First-principles data

With DFT-r2SCAN, we obtain for F hopping between interstitial positions in cubic purple gold (No. 225) (at the highest saddle for diffusion in three dimensions, F next to 3 Al) a shortest F-Al interatomic distance of 1.87 Å, a distance between the F atom and the closest Al site of the perfect lattice of 1.93 Å and a F jump distance of 1.91 Å.
Calculations on the Σ3 (112) symmetric tilt grain boundary about the [1-10] axis in CsCl-type NiAl, with an interstitial F (1.24 solute atoms per nm²) with DFT-r2SCAN yield a nearest-neighbor F-Al distance (shortest) of 1.75 Å, a F solute Bader net charge of -1.04 e and a segregation-induced normal expansion of the grain boundary, relative to the undecorated boundary of 0.09 Å.
With DFT-r2SCAN, we obtain for F trapped at a vacancy of Al in Ru2Al3 (I4/mmm) (the lowest of the inequivalent Al sites, F next to 4 Al and 1 Ru) a shortest F-Al interatomic distance of 2.02 Å, a shortest F-Ru interatomic distance of 2.24 Å and a distance from F to the nearest ideal Al lattice site (vacant) of 0.93 Å.
With DFT-r2SCAN, we obtain for F migration by the interstitial mechanism in OsAl (Pm-3m) (at the highest saddle for diffusion in three dimensions, F next to 2 Al and 3 Os) a shortest F-Al interatomic distance of 1.87 Å, a shortest F-Os interatomic distance of 2.01 Å, a distance between the F atom and the closest Os site of the perfect lattice of 1.45 Å and a F jump distance of 1.47 Å.
Calculations on the Ti-F pair (Ti on Al's site and F off-centre on a vacant Al site) in Al (Fm-3m) (108-site supercell, 2.12 Å apart, on lattice sites 2.82 Å apart, sharing 2 host neighbours, F beside 2 Al) with DFT-r2SCAN yield a shortest F-Al interatomic distance of 1.91 Å and a F off-site displacement of 1.40 Å.
With DFT-r2SCAN, we obtain for an interstitial F atom at the (210) boundary of a Σ5 [001] symmetric tilt bicrystal of CsCl-type RuAl (2.51 solute atoms per nm²) (remark: the solute changed the boundary's structure) a nearest-neighbor F-Al distance (shortest) of 1.96 Å, a nearest-neighbor F-Ru distance (shortest) of 2.20 Å, a F solute Bader net charge of -0.97 e and a segregation-induced normal expansion of the grain boundary, relative to the undecorated boundary of 0.38 Å.
Calculations on F migration by the interstitial mechanism in CoAl (Pm-3m) (at the highest saddle for diffusion in three dimensions, F next to 2 Al and 3 Co) with DFT-r2SCAN (remark: run without spin, though r2SCAN would give the crystal moments) yield a shortest F-Al interatomic distance of 1.74 Å, a shortest F-Co interatomic distance of 2.02 Å, a distance between the F atom and the closest Al site of the perfect lattice of 1.43 Å and a F jump distance of 1.30 Å.
Calculations on the V_Ir–F complex in cubic IrAl (No. 221) (F next to 6 Al) with DFT-r2SCAN (remark: the real crystal is probably full of vacancies, unlike this ideal one) yield a shortest F-Al interatomic distance of 2.02 Å and a distance from F to the nearest ideal Ir lattice site (vacant) of 0.49 Å.
Calculations on interstitial F at the Σ11 (113)[1-10] symmetric tilt grain boundary in L12 Al3Sc (1.81 solute atoms per nm²) with DFT-r2SCAN yield a nearest-neighbor F-Al distance (shortest) of 1.80 Å, a nearest-neighbor F-Sc distance (shortest) of 2.06 Å, a F solute Bader net charge of -0.98 e and a segregation-induced normal expansion of the grain boundary, relative to the undecorated boundary of 0.17 Å.